DFT results

Task: estimate the r2SCAN meta-GGA result for S on As's site in Al8SbAs7 (F-43m) (an ordered alloy, on the 24g site with 4 Al neighbours at a mean 2.47 Å).
Answer: Bader charge of the S atom (defect charge +1) -1.66 e